rhombohedral MgTi₄S₈ (space group #166) | hybrid DFT (HSE06) | maximum absolute local magnetic moment on Ti (atomic-sphere integration) 0.71 μB
Hg2TaF6 (space group Cmmm) | r2SCAN+rVV10 | density of states at the Fermi level with spin-orbit coupling 0.05 per eV per atom
monoclinic C₈H₄ClN₂OTl (space group #14) | r2SCAN+rVV10 | electron effective mass mn* (density of states) 8.3 m_e | CB effective density of states at room temperature 6.1e+20 cm^-3 | spacing of the two lowest CBs 0.00 eV | effective mass (holes) 16 m_e | valence band DOS mass 11 m_e | Nv at room temperature 8.6e+20 cm^-3
hexagonal Li₂NbVS₄ (space group #187) | r2SCAN shifted to the HSE06 gap | index of refraction at 589 nm for light polarized perpendicular to the c-axis 4.83 | index of refraction for c-polarized light (589 nm) 2.99